Calculated properties

| Formula | Symmetry | System | Method | Remark | Result |
|---|---|---|---|---|---|
| Mg₃Pd₁₂Ga | P4/mmm | Nᵢ (q = 0), 32-atom cell, from the pure elements | DFT (r2SCAN) | - | E_f 1.26 eV |
| Ba₄O₃ | P4̄3m | Cs_{Ba}, 1 in 16 | r²SCAN+D4 | doubtful: the moment doesn't fit the electron count, so bands are partly filled on this k-mesh | total spin moment per cell 0.852 μB; maximum local spin moment 0.026 μB |
| Ge2S3Se | Cm | P substituting for S (site 2 of 3), 5.56% P | optB88-vdW | doubtful | calculated largest gap near EF 0.688 eV |
| Pb₄STe₂Se | I4/mmm | - | DFT (r2SCAN) | - | orientationally averaged effective hole mass (harmonic average) 0.157 m₀ |